We ran LDA on r2SCAN+rVV10 geometries on an isolated slab with 3 metal-atom layers built from bulk ferroelectric Pca21 HfO₂ in the (001) orientation (polar axis ∥ c, adsorbate-free) (remark: not checked against measurements; it may have no barrier to the lower form; only metastable) and found that its vacuum level at the polarization's positive face minus that at its negative face is -2.37 eV.
We ran r2SCAN+rVV10 on the reaction GeH3CH3(g) → GeH2CH3* + H* (dissociative adsorption) at two bonded surface atoms (bare Si and bare Si) on otherwise H-terminated Si(110) (slab model with a 1.25 nm² lateral cell) and found that its zero-point correction to the activation barrier (from the adsorbed state) is -0.02 eV, its zero-point correction to the transition-state energy (relative to the separated reactants) is 0.01 eV, its zero-point correction to the adsorption energy before reaction is 0.03 eV and its zero-point correction to the reaction energy (from the separated reactants to the product) is 0.07 eV.
We ran transition-state theory on rev-vdW-DF2//r2SCAN+rVV10 on the reaction MoCl5 → MoCl4* + Cl* at a full inhibitor layer of bis(dimethylamino)dimethylsilane (bound by SiMe2(NMe2)2 → SiC4H12N* + C2H6N*; 1.1 per nm²), less one molecule per cell, on clean TiN(100) surface (lateral cell area 1.78 nm², under 10 Pa of gas) (remark: not checked against measurements; the product can fall back, so it assumes a further step that takes 1 s; with estimated vibrations) and found that its log10 of the net rate per site in s⁻¹, ignoring competing reactions (250 °C) is 2.9, its log10 of the net rate per site in s⁻¹, ignoring competing reactions (400 °C) is 2.4 and its log10 of the net rate per site in s⁻¹, ignoring competing reactions (550 °C) is 2.0.
When initially bare anatase TiO2(101), after replacing 0.9 O per nm² by S (periodic surface cell, 1.16 nm² in area) is calculated with rev-vdW-DF2//r2SCAN+rVV10, the shift of the vacuum level from the unmodified surface (against the potential deep in the slab) is 0.14 eV.
We ran rev-vdW-DF2//r2SCAN+rVV10 on the reaction H(g) + Cl* → HCl(g) (abstraction by a radical) at a surface Ge atom on Cl-terminated Ge(111) (slab model with a 1.25 nm² lateral cell) (remark: not checked against measurements) and found that its adsorption energy before reaction (negative if bound) is -0.04 eV, its reaction energy (from the separated reactants to the separated products) is -1.13 eV, its reaction energy (from the separated reactants to the adsorbed products, before desorption) is -1.27 eV and its desorption energy of the gaseous product is 0.14 eV.
When W(110) (clean surface) is calculated with r2SCAN on r2SCAN+rVV10 geometries, the work function is 4.92 eV.
We ran HSE06 on r2SCAN geometries on an O atom (bonded to 3 In; to 4 In without the defect; 2.99 Å from the defect) at interstitial H (charge +1; as a hydroxyl; nearest metals In at 2.5 Å, In at 2.7 Å, In at 2.8 Å, In at 2.8 Å and In at 2.9 Å) in amorphous In-Zn oxide (In:Zn = 5:1) (remark: such values missed their lab check; a learned potential made the glass; the sign means little, as η is near 1) and found that its quadrupole coupling C_Q of ¹⁷O is 2.42 MHz.
We ran ωB97M-V/SMD//B3LYP-D4 on the aqueous cleavage of the Sn-O bond of Sn(OH)3-OIn(OH)2(H2O) (a cluster model of an oxide of In, Ga, Zn or Sn, such as IGZO or ITO) by H3PO4 (3 additional explicit water molecules, 1 M etchant, pathway in which the metal first binds the incoming group) (remark: this method missed its lab check; the change with temperature is unreliable; the metal has fewer neighbors than in many solids, so may react far more easily than its film; the metal may hold too few waters; ωB97M-V's barriers on metals are below measured ones; forms with a further bridge, which can be much lower, were left out) and found that its Gibbs energy barrier at 80 °C (largest rise from the reactants or any minimum reached first) is 68.8 kJ/mol, its log10 of the Eyring rate per bond in s⁻¹ (80 °C, 1 mol/L of etchant) is 2.7, its Gibbs energy barrier at 160 °C (largest rise from the reactants or any minimum reached first) is 69.5 kJ/mol and its log10 of the Eyring rate per bond in s⁻¹ (160 °C, 1 mol/L of etchant) is 4.6.
We ran DD-RSH-CAM on Cd on C's site in C [Fd-3m] and found that its lowest stable charge is -2 e.
When the aqueous cleavage of the Si-C bond of Si(OH)3-CH2NH2 (a cluster model of a low-k film, as made or after a plasma) by HF (associative attack at 1 molar etchant, with 3 more water molecules included explicitly) is calculated with DLPNO-CCSD(T)/CBS//B3LYP-D4 plus ωB97M-V/SMD solvation (remark: this method missed its lab check), the Gibbs energy barrier at 25 °C (largest rise from the reactants or any minimum reached first) is 107.9 kJ/mol and the log10 of the Eyring rate per bond in s⁻¹ (25 °C, 1 mol/L of etchant) is -6.1.
When layered hexagonal (held flat) Al0.67Sc0.33N with B on 4.17% of the cation sites (stress-free, one quasi-random Al30Sc16B2N48 cell) is calculated with r2SCAN (remark: the same calculation in HSE06 missed its lab check), the computed band gap (counting any defect levels) is 2.03 eV.
When wurtzite GaN with Lu on 50% of the cation sites (stress-free, one quasi-random Ga24Lu24N48 cell) is calculated with r2SCAN+rVV10 (remark: this method missed its lab check), the optical permittivity perpendicular to c is 5.89 and the optical permittivity along c is 6.11.
We ran PBE0-D3(BJ) on r2SCAN+rVV10 geometries on the reaction Si-O + HCl → Si-Cl + H-O of one molecule with one Si-O bond in organosilica glass (SiCOH) with equimolar CH3 and Si (model composition Si₂₂C₂₂O₃₃H₆₆) (local geometry of one 1.65 Å bond selected for low product-state energy: target Si linked to 3 O and 1 C, outgoing O to 2 Si with a bridging angle of 128°) (remark: not checked against measurements; the glass is a bond-switching model) and found that its energy of the molecule beside the bond before it reacts (relative to the free gas and the empty glass) is -0.19 eV.
When interstitial N at the coincidence interface of IrAl(110) with Ta-terminated WC-type TaN(0001) (one solute atom per 1.14 nm², matched at 9:16 surface cells, rotated by 5.9°, TaN strained by -0.4% and -4.2%) is calculated with r2SCAN (remark: not checked against measurements; an idealized interface, with no sites tried inside the TaN; the host has moments that may be an artifact; the conductor would break within itself first), the free-surface segregation energy from an interstitial site in bulk IrAl (negative if bound) (solute on the TaN fracture surface) is -6.09 eV.
We ran PBE0-D3(BJ)//ωB97X-D3(BJ) on the gas-phase dissociative ionization e⁻ + EtC≡CEt → CH3CH2CCCH2 + CH3⁺ + 2 e⁻ (parent molecule: 3-hexyne) and found that its thermochemical threshold energy at 0 K is 13.11 eV.
When a Ta-on-Ce substitution (Ta_Ce) in ceria (cerium(IV) oxide) is calculated with r2SCAN (remark: this charge state isn't settled), the distance from the Ta atom to its nearest neighbour, O (charge +2) is 1.94 Å, the displacement of the Ta atom from the lattice site (charge +2) is 0.17 Å, the distance from the Ta atom to its nearest neighbour, O (charge 0) is 1.94 Å and the displacement of the Ta atom from the lattice site (charge 0) is 0.01 Å.